Computed values

crystal; symmetry; case; theory; formation energy [eV/atom]
HfTi2N4; Cmcm, no. 63; -; r²SCANh; -1.77
Ba8SrAg6; R-3, no. 148; -; DFT-r2SCAN; -0.22
YRuGa3; Pm-3m, no. 221; -; DFT-r2SCAN; -0.63
Hf3ZnC2; P63/mmc, no. 194; -; r²SCAN+rVV10; -0.81
RuGe53; F-43m, no. 216; -; r²SCANh; 0.02
Ag5Sb; Cmmm, no. 65; -; r²SCAN+rVV10; 0.03
Rb2Sn2O3; R-3m; -; r²SCAN+rVV10; -1.62
CuHg2BSe4; I-42m; -; r²SCAN+rVV10; -0.16
Fe5Ni7; P4/mmm, no. 123; -; r²SCAN+rVV10; -0.11
BiAsSe3; R3m, no. 160; -; rev-vdW-DF2; -0.22
YGaN2; Pna21, no. 33; -; DFT-r2SCAN; -1.12
InGa26N27; Fm-3m, no. 225; -; r²SCANh; -0.17
CuGe2P3; Cc, no. 9; -; r²SCAN+rVV10; -0.14
MgCdZn2Te4; I-42m, no. 121; -; r²SCAN+rVV10; -0.64
Pr2Ir3Al9; Cmcm; -; DFT-r2SCAN; -0.90
Rb7Na4Ce4SnF24; P1; -; r²SCAN+U; -3.43
LiNdS2; P21/c; -; r²SCAN+rVV10; -2.08
HoIn15Sb16; Cm, no. 8; nonmagnetic calculation; r²SCAN+rVV10; -0.21
Mg2Ga2Se5; P-3m1, no. 164; -; r²SCAN+rVV10; -1.04
Hf4Zn2O; C2/m; -; DFT-r2SCAN; -0.94
LaLu15Zr16O56; C2, no. 5; -; DFT-r2SCAN; -3.68
orthorhombic LaScO3; Pnma; -; PBE0; -3.71
GdNi4Al; Cmmm, no. 65; -; DFT-r2SCAN; -0.47
Y3GeS2; Immm, no. 71; -; DFT-r2SCAN; -1.94
CdS2O6F2; R-3, no. 148; -; r²SCAN+rVV10; -1.66
Cs2HfO3; Cmcm, no. 63; -; r²SCAN+rVV10; -2.77
SrBiO3; P21/c, no. 14; -; r²SCAN+rVV10; -2.06
As2Se5; Fdd2, no. 43; -; r²SCAN+rVV10; -0.04
Ni2Te; P-3m1, no. 164; -; r²SCAN+rVV10; -0.12
Li2PdO3; C2/m, no. 12; -; r²SCAN+rVV10; -1.48
Zr18B; R-3m, no. 166; -; DFT-r2SCAN; -0.02
In(TeO3)F; P21/c, no. 14; -; HSE06+D3; -1.60